COOH* → COH* + O* on Rh(111); harmonic transition-state theory on RPBE//rev-vdW-DF2; log10 k$_f$(200 °C) in s⁻¹ -4.8; log10 k$_f$(300 °C) in s⁻¹ -1.7; log10 k$_f$(400 °C) in s⁻¹ 0.5; log10(k$_{rev}$/s⁻¹) at 300 °C, per site at unit coverages -1.6